First-principles data

Task: estimate the r²SCAN+rVV10 result for initially bare monoclinic ZrO2(-111), after adsorbing 3.0 HCl per nm² (1.33 nm² cell) (remark: a rebuilt layer, which a real surface needn't reach; from a provisional projection).
Answer: initial-state average ICOHP of the back bonds to Zr left unbroken, for surface O that gains 1 added H neighbors -6.47 eV and average O-Zr back-bond ICOHP after surface modification (unbroken bonds, surface O with 1 added H) -4.00 eV